{"formula": "interstitial H near the interface of HfO2/SiO2 on Si(110)", "case": "2.7 Å into the amorphous SiO2 from interface 4, the lower (110) face of Si against SiO2, bonded to 1 O at charge +1, bonded to 1 H at charge -1", "xc": "HISS", "remark": "one site in one model; a metastable level in HSE06; the defect moves or rebonds away from this site; its depth differs with its charge; the same calculation in HSE06 missed its lab check", "thermodynamic transition level ε(+1/0) relative to the Si valence band maximum [eV]": 1.10}
{"formula": "lone aluminum adatom at a B step on Al(111) whose edge has indium in every second site", "xc": "DFT (PBEsol)", "remark": "the same calculation in r2SCAN+rVV10 missed its lab check on barriers; the adatom is metastable, as it's lower once it enters or rearranges the surface; the added element's arrangement is assumed", "hop barrier on the terrace at the top of the step [eV]": 0.071, "hopping activation energy along the base of the step [eV]": 0.277, "step-down diffusion barrier via the hopping mechanism, relative to the upper-edge site [eV]": 0.533, "E_ES (hopping), descent saddle relative to terrace saddle [eV]": 0.462, "step-descent barrier by exchange, from the upper step edge [eV]": 0.104, "step-edge (Ehrlich–Schwoebel) barrier for interlayer exchange, descent saddle minus terrace saddle [eV]": 0.032}
{"formula": "surface reaction Al(N(CH3)2)2(ads) + TiBr4(ads) → Al(N(CH3)2)2Br(ads) + TiBr3(ads) on Al-terminated Al3Ti(110)", "xc": "optB88-vdW//rev-vdW-DF2", "remark": "the same calculation in rev-vdW-DF2 missed its lab check; the program warned about an electronic state", "activation barrier with respect to the separately adsorbed reactants [eV]": 0.38}
{"formula": "gaseous GeH2FCl⁺", "case": "doublet, cation of: chlorofluorogermane", "xc": "ωB97X-D3(BJ)", "spin population (Hirshfeld) of the fluorine atom": 0.00, "spin population (Hirshfeld) of the chlorine atom": 0.94}
{"formula": "single Cu adatom on C-covered Ir(111) (θ_C = 0.25 ML)", "xc": "r2SCAN+rVV10", "remark": "the added element's arrangement is assumed", "nearest-neighbour distance to C at the preferred adsorption site [Å]": 1.93, "perpendicular height over the clean surface's highest atom, in the most favorable site [Å]": 0.86, "Bader partial charge at the energetically preferred site [e]": 0.48, "unsigned Hirshfeld spin moment of the adatom in its ground-state adsorption site [μ_B]": 0.00}
{"formula": "gas-phase formation of Al(CH3)Cl2 and Al(CH3)2Cl from AlCl3 and Al(CH3)3 via ligand exchange", "xc": "ωB97M-V//ωB97X-D3(BJ)", "remark": "not checked against measurements", "heat of reaction ΔH at 298 K [kJ mol⁻¹]": -36.5, "reaction free energy ΔG at 100 °C and 1 bar [kJ mol⁻¹]": -43.8, "reaction free energy ΔG at 200 °C and 1 bar [kJ mol⁻¹]": -45.7, "reaction free energy ΔG at 300 °C and 1 bar [kJ mol⁻¹]": -47.6, "reaction free energy ΔG at 400 °C and 1 bar [kJ mol⁻¹]": -49.5}
{"formula": "gaseous Os(OH)", "case": "name: hydroxoosmium", "xc": "binary-encounter-Bethe (BEB) theory on Hartree-Fock orbitals with an ωB97M-V threshold", "remark": "not checked against measurements; its ionization threshold is unsure; Hartree-Fock's electronic state may differ from DFT's", "total EI cross section (10 eV) [Å²]": 0.276, "total EI cross section (12 eV) [Å²]": 0.831, "total EI cross section (15 eV) [Å²]": 1.86, "total EI cross section (20 eV) [Å²]": 3.50, "total EI cross section (30 eV) [Å²]": 5.63, "total EI cross section (50 eV) [Å²]": 7.19}
{"formula": "RhAl", "sg": "Pm-3m", "case": "H migration by the interstitial mechanism, no tunneling", "xc": "RPBE + harmonic transition-state theory on rescaled r2SCAN geometries and vibrations", "remark": "not checked against measurements", "base-10 logarithm of the diffusivity D (m²/s) at 100 °C": -11.5, "base-10 logarithm of the diffusivity D (m²/s) at 400 °C": -9.3, "base-10 logarithm of the diffusivity D (m²/s) at 800 °C": -8.3, "Arrhenius activation energy E_a of diffusion at 400 °C [eV]": 0.36, "base-10 logarithm of the Arrhenius prefactor for diffusion in m²/s at 400 °C": -6.6}
{"formula": "C6H6 on Si-terminated Mo3Si(110)", "xc": "rev-vdW-DF2", "ZPE change on adsorption [eV]": 0.02, "Bader net charge Q_ads [e]": 0.02, "work-function difference between the surface with and without the adsorbate, one adsorbate per 1.35 nm² [eV]": -0.32, "harmonic ν_max of the adsorbate [cm-1]": 3100}
{"formula": "monoclinic HfO2 (P21/c) alloyed with Ti at 6.25% of the metal sites", "case": "Hf30Ti2O64 SQS supercell, one configuration, matched to the polar phase's (001) plane at 0% biaxial strain, own lowest-energy orientation", "xc": "r2SCAN+rVV10", "mean BEC of Ti [e]": 5.07, "mean BEC of Hf [e]": 5.16, "mean BEC of O [e]": -2.58}
{"formula": "β-gallium sesquioxide", "case": "manganese incorporated on the gallium sublattice, charge +1, spin 3/2, on the Ga site with 6 O at a mean 2.00 Å, about Cs symmetry, nucleus: O with 2 Ga at 1.87 Å and 1 Mn at 1.89 Å, 1.89 Å from the atom with the most spin", "xc": "hybrid DFT (HSE06)", "¹⁷O isotropic hyperfine coupling constant [MHz]": 1.29, "axial component of the ¹⁷O hyperfine tensor, (A∥ − A_iso)/2 [MHz]": 2.77, "¹⁷O C_Q [MHz]": 7.00, "η_EFG": 0.40, "net unpaired spin inside the atomic Voronoi polyhedron [electrons]": 0.021, "N_s↑ − N_s↓ in the atom's PAW sphere [electrons]": -0.001}
{"formula": "gas-phase dissociation GeMeI⁺ → GeI⁺ + CH3", "xc": "ωB97M-V//ωB97X-D3(BJ)", "remark": "not checked against measurements", "energy of dissociation at 0 K [eV]": 1.38}
{"formula": "nickel monoaluminide (NiAl)", "sg": "Pm-3m", "case": "ruthenium diffusion via vacancies, Ni-site substitutional–vacancy pair, vacancy also on the Ni site", "xc": "optB86b-vdW on r2SCAN geometries", "remark": "not checked against measurements; activation energies built on it missed their lab check", "barrier to long-range 3D migration [eV]": 3.30, "peak energy of the highest impurity–vacancy exchange step, measured from the most strongly bound impurity–vacancy pair [eV]": 3.30}
{"formula": "Ni substituting for Pd in freestanding pentagonal-structured monolayer PdS2", "xc": "rev-vdW-DF2", "remark": "such values missed their lab check", "(0/−) acceptor level above the valence band [eV]": 1.70, "(0/−) acceptor level below the conduction band [eV]": -0.40, "defect level ε(0/-1) with respect to the vacuum level [eV]": -4.08}
{"formula": "cubic yttrium sesquioxide", "sg": "Ia-3", "case": "aluminum incorporated on the yttrium sublattice, minimum-energy configuration at every charge state", "xc": "DD-r2SCAN", "remark": "the supercell may bias an open shell's anisotropy; not checked against measurements", "lowest (most negative or least positive) strain derivative of the formation energy among defect orientations, (001) biaxial tension, charge state +1, Fermi level at the valence band maximum [meV/%]": 90, "largest (most positive) strain derivative of the formation energy among defect orientations, (001) biaxial tension, charge state +1, Fermi level at the valence band maximum [meV/%]": 136, "strain sensitivity of the defect formation energy under [110] uniaxial tensile stress, signed minimum over orientations (q = +1, Fermi level at VBM) [meV/%]": 21, "maximum strain derivative of the defect formation energy over orientations, uniaxial tension along [110], charge state +1, Fermi level at the VBM [meV/%]": 67}
{"formula": "a-InGaZnO (In:Ga:Zn = 5:1:6)", "case": "In atom (bonded to 6 O; to 5 O without the defect; 2.56 Å from the defect) at interstitial H (charge -1; as a hydroxyl; nearest metals Zn at 2.4 Å, Zn at 2.5 Å, In at 2.6 Å, In at 2.6 Å and In at 3.1 Å)", "xc": "LAK on r2SCAN geometries", "remark": "such values missed their lab check, which had only other elements; a learned potential made the glass; it may ionize in a larger cell; metals trap two of the electrons, and in HSE06 such forms are almost never as stable as charge +1; includes a lasting rearrangement of the glass", "¹¹⁵In quadrupolar coupling constant C_Q [MHz]": 105}
{"formula": "second transition state in the aqueous cleavage of the B-O bond of B(OH)2-OSi(OH)3 (a cluster model of borosilicate glass) by NH3", "case": "3 further explicit waters, etchant at 1 mol/L, associative path; at this point: 3 H transfers", "xc": "ωB97M-V/SMD//B3LYP-D4", "Wiberg bond index (WBI) for the B-O bond to the departing group": 0.70, "charge of the central B in Knizia's intrinsic atomic orbital scheme [e]": 0.88, "IAO-derived partial atomic charge on the O being displaced [e]": -0.81}
{"formula": "gas-phase reaction TiBr(NMe2)3 → TiBr(NMe2)2 + NMe2", "xc": "a collision-limit estimate on ωB97M(2)//PBE0-D3(BJ)", "remark": "not checked against measurements", "log₁₀ of the upper-bound high-pressure-limit rate coefficient in s⁻¹ at 200 °C": -17.6, "log₁₀ of the upper-bound high-pressure-limit rate coefficient in s⁻¹ at 300 °C": -10.9, "log₁₀ of the upper-bound high-pressure-limit rate coefficient in s⁻¹ at 400 °C": -6.3}
{"formula": "(001)-oriented polar orthorhombic Hf0.5Zr0.5O2 (space group Pca2_1) between short-circuited (110)-oriented tungsten electrodes", "case": "8 cation planes thick, ordered alloy, bcc W strained to fit the film, abrupt single-domain model, polarization counted from cubic fluorite, with 1/2 O removed and 1/2 N added for each outermost cation at its top interface", "xc": "RPBE on r2SCAN+rVV10 geometries", "remark": "not checked against measurements; such voltages were far off in lab checks, mostly with the wrong sign", "built-in bias V_bi (TE minus BE electron barrier, D = 0) [V]": -0.24}
{"formula": "gaseous RhH3", "case": "name: rhodium trihydride", "xc": "ωB97M-V without VV10//ωB97X-D3(BJ)", "permanent electric dipole moment [D]": 2.73}
{"formula": "native oxide of molybdenum, modeled as amorphous MoO3 with 4.1 OH per nm²", "case": "tetrakis(dimethylamido)molybdenum adsorbed, 1.46 nm² surface unit cell", "xc": "r2SCAN+rVV10", "remark": "not checked against measurements; one patch of a glass that a learned potential made", "E_ads of the molecule (negative = bound) [eV]": -3.56}
{"formula": "amorphous gallium zinc oxide with an atomic Ga:Zn ratio of 1:2", "case": "Ga atom (bonded to 4 O; 3.74 Å from the defect) at interstitial H (charge -1; as a hydroxyl; nearest metals Ga at 2.3 Å, Zn at 2.4 Å, Ga at 2.7 Å, Ga at 2.8 Å and Zn at 2.9 Å)", "xc": "LAK on r2SCAN geometries", "remark": "such values missed their lab check; a learned potential made the glass; metals trap two of the electrons, and in HSE06 such forms are almost never as stable as charge +1", "⁷¹Ga quadrupolar coupling constant C_Q [MHz]": 15.6}
{"formula": "the gas-phase dissociative electron attachment e⁻ + CF3CN → CF2CN⁻ + F", "case": "parent molecule: trifluoroacetonitrile", "xc": "r2SCAN-D4//ωB97X-D3(BJ)", "remark": "not checked against measurements", "reaction threshold energy from thermochemistry at 0 K [eV]": 3.06}
{"formula": "OH-terminated amorphous SiO2 (4.1 OH nm⁻²)", "case": "reaction [C2H3O2]* + HfCpCl3 → Cl* + [C2H3O2]Hf(C5H5)Cl2 (HfCpCl3 = trichloro(cyclopentadienyl)hafnium) at a full inhibitor layer of acetic acid (bound by AcOH + OH* → C2H3O2* + H2O; 3.4 per nm²), less one molecule per cell,, 1.45 nm² periodic slab, gas held at 10 Pa", "xc": "transition-state theory on optB88-vdW//r2SCAN+rVV10", "remark": "not checked against measurements; an unconfirmed saddle; one patch of a glass that a learned potential made; the slab has a lower form; with estimated vibrations", "log10 k_fwd (k_fwd in s⁻¹, adsorbed reactant) at 250 °C": 3.2}